Computed values

Calculations on the intermediate of Si-Si bond oxidation by ClO⁻ in water, computed on the SiH(OH)<sub>2</sub>-SiH<sub>3</sub> cluster model of silicon (3 further explicit waters, etchant at 1 mol/L, multistep oxidation; at this point: adduct) with ωB97M-V/SMD//B3LYP-D4 yield a Si–Si(leaving group) Wiberg bond index of 0.84, an intrinsic atomic orbital partial charge on the central silicon atom of 1.24 e and an intrinsic atomic orbital (IAO) charge of the departing silicon of 0.28 e.

Calculations on the reaction Ta((CH3)3CN)(N(CH3)2)3(NH)* → Ta((CH3)3CN)(N(CH3)2)2(NH)* + N(CH3)2* on N-terminated ε-TaN(10-11) with rev-vdW-DF2 (remark: this method missed its lab check) yield an activation energy (E<sub>a</sub>) relative to the adsorbed reactant state of 0.72 eV.

With DFT-r2SCAN, we obtain for an O atom (bonded to 3 In and 1 Ga; 2.83 Å from the defect) at an O vacancy holding one H (charge -1; as H on metal; the missing O was bonded to 2 In, 1 Ga and 1 Zn; nearest metals In at 2.0 Å, In at 2.2 Å, Zn at 2.5 Å, Ga at 3.0 Å and Zn at 3.1 Å) in amorphous In-Ga-Zn-O (In:Ga:Zn = 2:1:3) (remark: not checked against measurements; a learned potential made the glass; metals trap two of the electrons, and in HSE06 such forms are almost never as stable as charge +1; without the cell's charged background, about 0.2 eV higher per unit of positive charge; with the core hole its sign may differ) an O 1s BE shift (initial state only) vs. mean O BE of the defect-free film of -0.13 eV and a ΔE<sub>B</sub>(O 1s, initial state) with respect to the same site in the defect-free cell of -0.07 eV.

With rev-vdW-DF2, we obtain for SiCl<sub>4</sub> on EtCp-precovered (1.9 nm⁻²) Co/Si-terminated CoSi(100) (cell cross-section 1.56 nm^2) a closest Cl(ads)–Co(surf) contact of 2.59 angstrom and a max. Cl-Si bond length (adsorbate) of 2.07 angstrom.

Calculations on interstitial H (charge +1; 0.1 Å into the amorphous SiO2 from the interface; nearest its centre are H at 0.0 Å, N at 1.0 Å and Si at 2.3 Å) in a stack of SiO<sub>2</sub> (nitrided) on SiC (4H polytype, (11-20) plane) with PBEsol on HSE06 geometries (remark: atoms' shifts narrowly missed their lab check; one small model of the interface) yield a defect-induced initial-state N 1s CLS of a single atom at 1.0 Å from the centre of the defect of 2.45 eV, a defect-induced initial-state Si 2p CLS of a single atom at 2.3 Å from the centre of the defect of 0.88 eV, a defect-induced initial-state O 1s CLS of a single atom at 2.3 Å from the centre of the defect of 0.75 eV, an initial-state ΔBE(Si 2p) due to the defect (single atom, lower ΔBE of 2 site types 2.4 Å from defect center) of 0.85 eV, a defect-induced ΔE<sub>B</sub>(Si 2p) (initial state, one atom 2.4 Å from the defect center, higher of 2 distinct values there) of 0.96 eV and a defect-induced initial-state O 1s CLS of a single atom at 2.5 Å from the centre of the defect of 0.76 eV.

Calculations on the reaction Hf-O + NH3 → Hf-NH2 + H-O of one molecule with one Hf-O bond in HfAl<sub>2</sub>O<sub>5</sub> with an amorphous structure (one Hf–O bond (3.89 Å, chosen for a low saddle-point energy), Hf under attack 6-fold coordinated by O, leaving O shared by 1 Al and 2 Hf at 64°, 67° and 134° to the bond) with PBE0-D3(BJ) on r2SCAN+rVV10 geometries (remark: barely checked against measurements; a learned potential made the glass; other bonds change too; probably about 0.2 eV too low, to judge by coupled cluster on molecules; the search is unsure in glasses with a metal; the attacked bond doesn't fully break; a higher saddle may lie on the way; counted from a lower form of the glass) yield an energy of the activated complex relative to the free gas and the bare glass of -0.06 eV.

Calculations on S on Zn's site in zinc-blende ZnS (F-43m) (net spin 0 μB at charge +2 and 1 μB at charge +1) with DFT-HSE06 (remark: the spin is unsure) yield an ε(+/2+) − E<sub>v</sub> of 0.25 eV and an E<sub>c</sub> − ε(+/2+) of 3.12 eV.

Calculations on a Fe-on-Al substitution (Fe<sub>Al</sub>) in wurtzite AlN (P6<sub>3</sub>mc) (charge 0, spin 5/2, about C3v symmetry, nucleus: Al with 4 N at 1.88 to 1.90 Å, 3.09 Å from the atom with the most spin, mean of 3 alike) with DFT-HSE06 (remark: the isotropic part lacks core polarization) yield a ²⁷Al principal hyperfine constant A<sub>ii</sub> (smallest in magnitude) of 0.75 MHz, a principal ²⁷Al hyperfine coupling of second-largest magnitude of 1.20 MHz and an aluminum-27 A-tensor principal value with the largest magnitude of 3.04 MHz.

With r2SCAN-D4//ωB97X-D3(BJ), we obtain for the gas-phase ligand exchange NbH3Cp2 + AlCl3 → NbH3CpCl + AlCpCl2 (remark: not checked against measurements) an enthalpy of reaction at 298 K of 123.5 kJ/mol.

With r2SCAN+rVV10, we obtain for the etch step (*O)SiF3 + CHF3(g) → *OCHF2 + SiF4(g) (CHF3 breaking the last Si-O back bond; once the site has reacted with 1 HF) on α-quartz SiO2(0001) with 9.7 F per nm² (1.44 nm² cell) (remark: not checked against measurements) a relative energy of the separated products (separated reactants = 0) of 0.07 eV.

With PBEsol on HSE06 geometries, we obtain for a Ni-on-Si substitution (Ni<sub>Si</sub>) in zincblende SiGe (an ordered alloy, charge -1, spin 1/2, about Cs symmetry, nucleus: Ge with 1 Ni at 2.29 Å and 3 Si at 2.35 to 2.43 Å, 2.29 Å from the atom with the most spin) (remark: not the lowest state that a search found; not HSE06's ground state; the isotropic part lacks core polarization) an isotropic hyperfine coupling A<sub>iso</sub> of the ⁷³Ge nucleus of 3.97 MHz and a uniaxial part (A∥ − A<sub>iso</sub>)/2 of the Ge-73 hyperfine tensor of 0.51 MHz.

With r2SCAN-D4/SMD//B3LYP-D4 with no outer waters, we obtain for the aqueous conversion of [Ce(C2O4)3(H2O)2]³⁻ (distorted dodecahedral, doublet, ligand bound by 6 carboxyl O) to [Ce(C2O4)3(H2O)3]³⁻ (capped square antiprismatic, doublet, ligand bound by 6 carboxyl O) (balanced by liquid water; ligand, in any protonation state: oxalate) (remark: not checked against measurements; Ce's f orbital was held fixed, which can move it by several kJ/mol) a standard-state Gibbs free energy change (25 °C) of 12.6 kJ/mol.

Calculations on a perovskite BaTiO<sub>3</sub>/BaSnO<sub>3</sub> (110) superlattice (2 and 2 cation planes in turn, stress-free, space group Pma2, pseudocubic axes a ≤ b) with DFT (LDA) (remark: not checked against measurements) yield a unit-cell edge length a of 4.001 angstrom, a b of 4.001 angstrom, a cell parameter along the c axis of 4.059 angstrom, a volume per f.u. of 64.98 Å³ and an average bond angle at the anions bridging octahedra of 176.8 deg.

With r2SCAN with a full core hole, we obtain for an O atom (of a hydroxyl; neighbours In at 2.13 Å (which has 6 O), Ga at 2.20 Å (5 O), In at 2.25 Å (6 O); H at 0.974 Å; 0.97 Å from the defect) at interstitial H (charge +1; as a hydroxyl; nearest metals Ga at 2.2 Å, In at 2.6 Å, In at 2.6 Å, In at 2.7 Å and In at 2.7 Å) in amorphous ternary oxide containing indium and gallium in a mole ratio of 3 to 1 (broadened by 1 eV, energy scale aligned to the experimental peak of ZnO) (remark: such values missed their lab check; a learned potential made the glass) an O K-edge onset energy (σ = 0.25 Mb) of 533.37 eV, a normalized first moment of the O K-edge XAS spectrum over 528–548 eV of 539.78 eV, an O K-edge NEXAFS peak position (1st of 5) of 535.4 eV, a hν at the 2nd of 5 O K-edge absorption maxima of 537.5 eV, an O K-edge XANES peak position (peak 3 of 5) of 540.0 eV and an O K-edge NEXAFS peak position (4th of 5) of 542.0 eV.

With LAK on r2SCAN geometries, we obtain for an O atom (bonded to 1 In, 1 Ga and 1 Zn; 2.70 Å from the defect) at interstitial H (charge -1; as H on metal; nearest metals Zn at 1.8 Å, In at 1.9 Å, Ga at 2.9 Å, Zn at 2.9 Å and In at 3.1 Å) in amorphous In-Ga-Zn-O (In:Ga:Zn = 1:4:1) (remark: such values missed their lab check; a learned potential made the glass; usually not the lowest form at this charge) a C_Q(¹⁷O) of 4.22 MHz.

With r2SCAN on HSE06 geometries, we obtain for a Sc–Sc defect pair (Sc<sub>Hf</sub>–Sc<sub>Hf</sub>) in monoclinic HfO<sub>2</sub> (P2<sub>1</sub>/c) (charge -1, spin 1/2, about C1 symmetry, nucleus: O with 2 Hf at 2.01 to 2.03 Å and 1 Sc at 2.15 Å, 2.77 Å from the atom with the most spin) (remark: this charge is never the stable one) an oxygen-17 quadrupole coupling constant (QCC) of 0.86 MHz and a local spin population from Voronoi analysis of 0.033 electrons.

With LAK with a full core hole on r2SCAN geometries, we obtain for an O atom (neighbours Ga at 1.83 Å (which has 4 O), Ga at 1.88 Å (4 O), Ga at 2.11 Å (5 O)) in amorphous ternary oxide containing gallium and zinc in a mole ratio of 1 to 1 (quenched sample no. 7, free of defects, convolved with a 1 eV broadening function, energies calibrated on the observed peak of ZnO) (remark: not checked against measurements; a learned potential made the glass) an O K-edge absorption intensity at the top of peak 1 of 3 (as a cross section) of 1.16 Mb, a σ<sub>peak</sub> (O K-edge, 2nd of 3 peaks) of 0.99 Mb and an oxygen K-edge X-ray absorption cross section at peak 3 of 3 of 0.56 Mb.

With rev-vdW-DF2, we obtain for solid In(C13H25N2)(Me)2 (C13H25N2 has SMILES CC(=CC(C)=NC(C)(C)C)[N-]C(C)(C)C) (molecular crystal, space group Fdd2, 2 formula units per primitive cell, hypothetical packing copied from the Al analogue) (remark: the real compound may be bridged, and far less volatile) a d<sub>avg</sub>(In–N) of 2.222 angstrom, a d<sub>avg</sub>(In–C) of 2.190 angstrom, a shortest C···H contact between neighbouring molecules of 2.70 angstrom, a shortest intermolecular hydrogen–hydrogen contact distance of 2.28 angstrom and a shortest intermolecular carbon–carbon contact distance of 3.54 angstrom.

With DD-r2SCAN, we obtain for a Cu-on-Si substitution (Cu<sub>Si</sub>) in Si<sub>2</sub>N<sub>2</sub>O (Cmc2<sub>1</sub>) (spin state with total moment 2 μB for defect charge -1 and 1 μB for defect charge -2) (remark: such values missed their lab check) a reorganization energy in charge state -1, from the optimized geometry of charge state -2 of 0.76 eV, a dimensionless Huang–Rhys coupling constant S for the defect relaxing in charge state -1 from its charge -2 geometry of 11, an effective vibrational energy ħΩ of the charge -1 state along the -1/-2 configuration coordinate of 55 meV, a reorganization energy in charge state -2, from the optimized geometry of charge state -1 of 0.78 eV, a dimensionless Huang–Rhys coupling constant S for the defect relaxing in charge state -2 from its charge -1 geometry of 12 and an effective vibrational energy ħΩ of the charge -2 state along the -1/-2 configuration coordinate of 55 meV.

With r2SCAN+rVV10 on rev-vdW-DF2 geometries, we obtain for an ordered monolayer of the amine C18H39N (R-NH2 → RNH2*, R = octadecyl) on bare Ag(111) (5.56 molecules per nm², 2 per cell) (remark: not checked against measurements; not every molecule is bonded to the surface) an average reaction energy per adsorbate (uncoated surface and gas as reference, negative = favourable) of -2.08 eV.

Calculations on a N interstitial defect (N<sub>i</sub>) in InGaZnO<sub>4</sub> (P2/m) (Ga and Zn ordered in rows, charge 0, spin 1/2, about Cs symmetry, nucleus: N with 1 O at 1.34 Å, 1 Ga at 1.91 Å and 1 In at 2.18 Å, part of the defect and with the most spin) with r2SCAN on HSE06 geometries yield an e²Qq/h (¹⁴N) of -5.10 MHz and a local spin population from Voronoi analysis of 0.739 electrons.

Calculations on an In atom (bonded to 6 O; 2.72 Å from the defect) at interstitial H (charge -1; as a hydroxyl; nearest metals In at 2.5 Å, In at 2.5 Å, In at 2.7 Å, Zn at 2.8 Å and In at 2.9 Å) in amorphous ternary oxide containing indium and zinc in a mole ratio of 1 to 1 with HSE06 on r2SCAN geometries (remark: such values missed their lab check, which had only other elements; a learned potential made the glass; it may ionize in a larger cell; metals trap two of the electrons, and in HSE06 such forms are almost never as stable as charge +1) yield a QCC C_Q for In-115 of 206 MHz.

Calculations on a Sc–C defect pair (Sc<sub>Hf</sub>–C<sub>O</sub>) in HfZrO<sub>4</sub> (Pc) (chemically ordered alloy, most stable configuration at every charge state) with DD-r2SCAN (remark: the pair may not be bound; not checked against measurements) yield an algebraically smallest eigenvalue of P<sub>ij</sub>, the elastic dipole tensor, in the -3 charge state with E<sub>F</sub> at the valence-band edge (positive if the crystal expands) of 6.6 eV, an elastic dipole tensor, middle principal component, q = -3, E<sub>F</sub> at VBM, positive if the defect expands the lattice of 20.5 eV and a largest principal value of the elastic dipole tensor in charge state -3 with the Fermi level at the VBM (positive for lattice expansion) of 21.4 eV.

With LAK on r2SCAN+rVV10 geometries, we obtain for HfS<sub>2</sub> (P-3m1) with 2.08% of the S sites occupied by As (6.2×10²⁰ cm⁻³) (ordered uncharged dopants in a bulk layered crystal, r2SCAN+rVV10-optimized lattice of the undoped material, spin-orbit effects ignored) (remark: not checked against measurements; the valence band edge is ill-defined) a mean energy of the majority-spin As p level in the valence band (above the valence band edge) of -0.10 eV, a bottom of the majority-spin As p level in the valence band (above the valence band edge) of -0.31 eV, a top of the majority-spin As p level in the valence band (above the valence band edge) of -0.020 eV, a filling of the majority-spin As p level in the valence band of 100 % and a share on As of the majority-spin As p level in the valence band of 27 %.